Calculations on LaNiON (Pmmm, No. 47) with r2SCAN meta-GGA yield a density ρ of 7.263 g cm⁻³, a nearest-neighbor distance averaged over all atoms of 2.086 Å, an average bond length from O to its 2 closest atoms of 1.967 Å and an average bond length from N to its 2 closest atoms of 1.900 Å. Calculations on TaAgPtZn (I-4m2) with r2SCAN meta-GGA yield a density ρ of 14.35 g cm⁻³, a nearest-neighbor distance averaged over all atoms of 2.752 Å, a lattice parameter a of 4.305 Å, a lattice parameter c of 6.862 Å and a mean bond length between the Ag site and its 12 nearest neighbours of 2.849 Å. With HSE06 hybrid DFT, we obtain for Pb3Ge2S3Se2 (R3m, No. 160) a density ρ of 6.702 g cm⁻³, a nearest-neighbor distance averaged over all atoms of 2.783 Å, a lattice parameter a of 4.096 Å, a lattice parameter c of 52.23 Å and a mean bond length between the Ge site and its 6 nearest neighbours of 2.835 Å. With r2SCAN meta-GGA, we obtain for Sc3InYN5 (Imm2, No. 44) a density ρ of 5.514 g cm⁻³, a nearest-neighbor distance averaged over all atoms of 2.270 Å, a lattice parameter a of 3.263 Å, a cell parameter along the b axis of 4.625 Å, a lattice parameter c of 16.31 Å and a mean bond length between the Y site and its 6 nearest neighbours of 2.362 Å. Calculations on SrZnGaGe2 (I-4m2, No. 119) with DFT (PBEsol) yield a density ρ of 5.870 g cm⁻³, a nearest-neighbor distance averaged over all atoms of 2.732 Å, a lattice parameter a of 4.542 Å, a lattice parameter c of 10.09 Å and a mean bond length between the Zn site and its 8 nearest neighbours of 2.903 Å. With DFT (PBEsol), we obtain for MgTe (P3m1) a density ρ of 3.779 g cm⁻³, a nearest-neighbor distance averaged over all atoms of 2.788 Å, a lattice parameter a of 4.555 Å, a lattice parameter c of 37.14 Å and a mean bond length between the Mg site and its 4 nearest neighbours of 2.788 Å. Experiment gives MgTe (β, wurtzite, P63mc) a density of 3.81 g/cm³. With r2SCAN meta-GGA, we obtain for HfTiOS (R3m, No. 160) a density ρ of 8.577 g cm⁻³, a nearest-neighbor distance averaged over all atoms of 2.316 Å, a lattice parameter a of 3.169 Å, a lattice parameter c of 18.33 Å and a mean bond length between the O site and its 6 nearest neighbours of 2.288 Å. With DFT (PBEsol), we obtain for Li2AuBr (Fm-3m) a density ρ of 6.464 g cm⁻³, a nearest-neighbor distance averaged over all atoms of 2.895 Å, a lattice parameter a of 6.685 Å and a mean bond length between the Li site and its 8 nearest neighbours of 2.895 Å.